Computed values

formula, symmetry, case, functional, CBM depth below vacuum [eV]
β-Ga2Se3, Cc, "(010) surface, 17.5 Å film", GGA-PBEsol, 4.1
orthorhombic ordered Ga0.5Al0.5N(100) surface, Pmn21, 7.9 Å thick layer, HSE06@PBE, 3.2